Task: estimate the r2SCAN meta-GGA result for Cu3PS4 (I-42m, No. 121).
Answer: calculated density 4.23 g/cm³, formation energy ΔEcp relative to the most competing phases 6 meV/atom and crystal binding energy relative to isolated atoms 3.73 eV/atom

Q: What does r2SCAN meta-GGA give for BeAs2 (I41/amd)?
A: The calculated density is 4.67 g/cm³, the formation energy ΔEcp relative to the most competing phases is 20 meV/atom and the crystal binding energy relative to isolated atoms is 3.40 eV/atom.

Task: estimate the r2SCAN+rVV10 result for Ra2LaI4Br3 (P2_1, No. 4).
Answer: calculated density 5.62 g/cm³, formation energy ΔEcp relative to the most competing phases 97 meV/atom and crystal binding energy relative to isolated atoms 3.84 eV/atom

Task: estimate the r2SCAN meta-GGA result for Ba2TiSnO6 (P4mm, No. 99).
Answer: calculated density 6.58 g/cm³, formation energy ΔEcp relative to the most competing phases -2 meV/atom and crystal binding energy relative to isolated atoms 5.85 eV/atom

Q: What does r2SCAN+rVV10 give for RbBa2SbO (P4/mmm, No. 123)?
A: The calculated density is 5.26 g/cm³, the formation energy ΔEcp relative to the most competing phases is 43 meV/atom and the crystal binding energy relative to isolated atoms is 3.88 eV/atom.

Task: estimate the r2SCAN meta-GGA result for Mo3Al8 (C2/m).
Answer: calculated density 5.10 g/cm³, formation energy ΔEcp relative to the most competing phases -22 meV/atom, crystal binding energy relative to isolated atoms 4.52 eV/atom and DOS(EF) 0.04 per eV per atom
In the lab, it shows a density of 5.049 g/cm³ (monoclinic, phase stable above 1403 K, X-ray).

Task: estimate the r2SCAN meta-GGA result for Li2SiN2 (Ibam, No. 72).
Answer: calculated density 2.43 g/cm³ and crystal binding energy relative to isolated atoms 4.53 eV/atom

Task: estimate the r2SCAN meta-GGA result for AlVO4 (Imma, No. 74).
Answer: calculated density 4.12 g/cm³ and crystal binding energy relative to isolated atoms 6.08 eV/atom

Q: What does r2SCAN+D4 give for LaSbTe (P4/nmm, No. 129)?
A: The calculated density is 6.89 g/cm³, the formation energy ΔEcp relative to the most competing phases is 7 meV/atom and the DOS(EF) is 0.22 per eV per atom.

Task: estimate the vdW-DF-cx result for KTl3F4 (P4mm, No. 99).
Answer: calculated density 7.25 g/cm³ and formation energy ΔEcp relative to the most competing phases 17 meV/atom

Task: estimate the r2SCAN meta-GGA result for Be4H3Cl5 (P2, No. 3).
Answer: calculated density 1.79 g/cm³ and crystal binding energy relative to isolated atoms 3.40 eV/atom

Q: What does r2SCAN meta-GGA give for CsTaO3 (R3m, No. 160)?
A: The calculated density is 8.15 g/cm³ and the crystal binding energy relative to isolated atoms is 6.08 eV/atom.

Task: estimate the r2SCAN meta-GGA result for NiP2 (R-3, No. 148).
Answer: calculated density 4.16 g/cm³, formation energy ΔEcp relative to the most competing phases 280 meV/atom and crystal binding energy relative to isolated atoms 3.96 eV/atom
Measurements on NiP2 (phase not stated) find a density of 4.7 g/cm³ (synthesised at 65 kbar).

Task: estimate the r2SCAN+rVV10 result for Zr3Pd4As4 (P-43m, No. 215).
Answer: calculated density 7.51 g/cm³, formation energy ΔEcp relative to the most competing phases 158 meV/atom and crystal binding energy relative to isolated atoms 5.15 eV/atom

Task: estimate the r2SCAN meta-GGA result for SrAuAl (Imm2, No. 44).
Answer: calculated density 7.05 g/cm³, formation energy ΔEcp relative to the most competing phases 40 meV/atom, crystal binding energy relative to isolated atoms 3.58 eV/atom and DOS(EF) 0.50 per eV per atom

Task: estimate the r2SCAN meta-GGA result for CsMoN2 (Fd-3m, No. 227).
Answer: calculated density 5.19 g/cm³, formation energy ΔEcp relative to the most competing phases 9 meV/atom, crystal binding energy relative to isolated atoms 4.55 eV/atom and DOS(EF) 0.34 per eV per atom